Computed values

a-In–Ga–Zn–O with cation ratio In:Ga:Zn = 2:2:1, O atom (bonded to 1 In, 1 Ga and 1 Zn at 1.86 to 2.15 Å), melt-quench model no. 5, without defects / LAK on r²SCAN geometries (remark: such values missed their lab check; a learned potential made the glass) / ¹⁷O quadrupolar coupling constant C_Q 5.64 MHz
a-In–Ga–Zn–O with cation ratio In:Ga:Zn = 5:1:6, O atom (bonded to 2 In, 1 Ga and 1 Zn; 3.60 Å from the defect) at an O vacancy (charge +2; the missing O was bonded to 3 In; nearest metals In at 2.3 Å, In at 2.5 Å, In at 3.0 Å, In at 3.2 Å and In at 3.3 Å) / r2SCAN meta-GGA (remark: such values missed their lab check; a learned potential made the glass; includes a lasting rearrangement of the glass) / ¹⁷O quadrupolar coupling constant C_Q 1.66 MHz / EFG asymmetry parameter η 0.29
a-In–Ga–Zn–O with cation ratio In:Ga:Zn = 3:1:2, O atom (bonded to 3 In and 1 Zn; 2.43 Å from the defect) at interstitial H (charge +1; as a hydroxyl; nearest metals In at 2.6 Å, In at 2.7 Å, In at 2.8 Å, Ga at 2.8 Å and In at 2.9 Å) / HSE06 on r²SCAN geometries (remark: such values missed their lab check; a learned potential made the glass) / ¹⁷O quadrupolar coupling constant C_Q -2.83 MHz
am-In$_{2}$O$_{3}$, O atom (bonded to 3 In; to 4 In without the defect; 3.65 Å from the defect) at an O vacancy (charge 0; the missing O was bonded to 3 In; nearest metals In at 1.5 Å, In at 2.0 Å, In at 2.3 Å, In at 3.4 Å and In at 3.6 Å) / HSE06 on r²SCAN geometries (remark: such values missed their lab check; a learned potential made the glass; it may ionize in a larger cell) / ¹⁷O quadrupolar coupling constant C_Q 4.07 MHz
a-In–Ga–Zn–O with cation ratio In:Ga:Zn = 4:1:1, O atom (bonded to 4 In; 2.67 Å from the defect) at an O vacancy holding two H (charge 0; as two H on metals; the missing O was bonded to 3 In and 1 Ga; nearest metals In at 2.2 Å, In at 2.2 Å, In at 2.2 Å, Ga at 2.3 Å and In at 3.1 Å) / HSE06 on r²SCAN geometries (remark: such values missed their lab check; a learned potential made the glass) / ¹⁷O quadrupolar coupling constant C_Q -2.17 MHz
a-In–Ga–Zn–O with cation ratio In:Ga:Zn = 3:2:1, O atom (bonded to 2 In, 1 Ga and 1 Zn; 2.61 Å from the defect) at an O vacancy holding one H (charge -1; as H on metal; the missing O was bonded to 3 In and 1 Ga; nearest metals Ga at 2.0 Å, In at 2.3 Å, In at 2.3 Å, In at 2.8 Å and Zn at 3.5 Å) / r2SCAN meta-GGA (remark: such values missed their lab check; a learned potential made the glass; it may ionize in a larger cell; metals trap two of the electrons, and in HSE06 such forms are almost never as stable as charge +1; includes a lasting rearrangement of the glass) / ¹⁷O quadrupolar coupling constant C_Q -3.00 MHz / EFG asymmetry parameter η 0.45
a-In–Ga–Zn–O with cation ratio In:Ga:Zn = 2:1:2, O atom (bonded to 3 In and 1 Zn; 2.96 Å from the defect) at an O vacancy holding one H (charge +1; as H on metal; the missing O was bonded to 2 In and 2 Zn; nearest metals In at 2.1 Å, In at 2.3 Å, Zn at 2.5 Å, Zn at 3.1 Å and In at 3.7 Å) / LAK on r²SCAN geometries (remark: such values missed their lab check; a learned potential made the glass) / ¹⁷O quadrupolar coupling constant C_Q -3.15 MHz
amorphous phase of InGaZnO$_{4}$ (3 K/ps quench), O atom (bonded to 3 In and 1 Ga at 1.88 to 2.31 Å), melt-quench model no. 5, without defects / r2SCAN meta-GGA (remark: such values missed their lab check; a learned potential made the glass) / ¹⁷O quadrupolar coupling constant C_Q 2.79 MHz / EFG asymmetry parameter η 0.71
amorphous InGaO_x (In/Ga = 1/1), O atom (bonded to 3 In and 1 Ga; 2.68 Å from the defect) at interstitial H (charge +1; as a hydroxyl; nearest metals Ga at 2.3 Å, Ga at 2.3 Å, Ga at 2.5 Å, Ga at 2.9 Å and In at 3.2 Å) / HSE06 on r²SCAN geometries (remark: such values missed their lab check; a learned potential made the glass) / ¹⁷O quadrupolar coupling constant C_Q -2.84 MHz
a-In–Ga–Zn–O with cation ratio In:Ga:Zn = 3:1:1, O atom (bonded to 2 In and 1 Ga; 3.89 Å from the defect) at an O vacancy holding two H (charge 0; as two H on metals; the missing O was bonded to 1 In and 3 Zn; nearest metals Zn at 1.9 Å, Zn at 2.1 Å, In at 2.1 Å, Zn at 2.8 Å and Zn at 3.3 Å) / HSE06 on r²SCAN geometries (remark: such values missed their lab check; a learned potential made the glass) / ¹⁷O quadrupolar coupling constant C_Q -4.00 MHz
a-In–Ga–Zn–O with cation ratio In:Ga:Zn = 5:1:3, O atom (bonded to 3 In and 1 Zn at 1.94 to 2.31 Å), melt-quench model no. 4, without defects / HSE06 on r²SCAN geometries (remark: such values missed their lab check; a learned potential made the glass) / ¹⁷O quadrupolar coupling constant C_Q 2.79 MHz
amorphous InGaO_x (In/Ga = 3/1), O atom (bonded to 3 In and 1 Ga; 2.77 Å from the defect) at an O vacancy (charge 0; the missing O was bonded to 4 In; nearest metals In at 1.8 Å, In at 2.2 Å, In at 2.3 Å, In at 2.4 Å and Ga at 3.6 Å) / r2SCAN meta-GGA (remark: such values missed their lab check; a learned potential made the glass) / ¹⁷O quadrupolar coupling constant C_Q -3.15 MHz / EFG asymmetry parameter η 0.70
a-In–Ga–Zn–O with cation ratio In:Ga:Zn = 1:3:6, O atom (bonded to 1 Ga and 2 Zn; 3.70 Å from the defect) at an O vacancy (charge +2; the missing O was bonded to 1 In and 2 Zn; nearest metals In at 2.1 Å, Zn at 2.3 Å, Zn at 3.0 Å, Ga at 3.3 Å and Zn at 3.4 Å) / HSE06 on r²SCAN geometries (remark: such values missed their lab check; a learned potential made the glass) / ¹⁷O quadrupolar coupling constant C_Q 6.72 MHz
a-In–Ga–Zn–O with cation ratio In:Ga:Zn = 2:1:1, O atom (bonded to 1 In and 2 Ga at 1.83 to 2.13 Å), melt-quench model no. 3, without defects / LAK on r²SCAN geometries (remark: such values missed their lab check; a learned potential made the glass) / ¹⁷O quadrupolar coupling constant C_Q 5.16 MHz
amorphous In-Zn oxide (In:Zn = 1:3), O atom (bonded to 1 In and 3 Zn; 3.01 Å from the defect) at an O vacancy holding one H (charge +1; as H on metal; the missing O was bonded to 1 In and 3 Zn; nearest metals Zn at 1.7 Å, In at 2.1 Å, Zn at 2.2 Å, Zn at 2.5 Å and Zn at 3.1 Å) / HSE06 on r²SCAN geometries (remark: such values missed their lab check; a learned potential made the glass) / ¹⁷O quadrupolar coupling constant C_Q -1.98 MHz
amorphous In-Ga-Zn oxide (In:Ga:Zn = 1:2:1), O atom (bonded to 3 In and 1 Zn; 3.65 Å from the defect) at an O vacancy holding one H (charge +1; as H on metal; the missing O was bonded to 1 In, 1 Ga and 1 Zn; nearest metals Ga at 1.7 Å, Zn at 1.9 Å, In at 2.9 Å, Zn at 3.5 Å and Ga at 3.5 Å) / HSE06 on r²SCAN geometries (remark: such values missed their lab check; a learned potential made the glass; includes a lasting rearrangement of the glass) / ¹⁷O quadrupolar coupling constant C_Q -2.93 MHz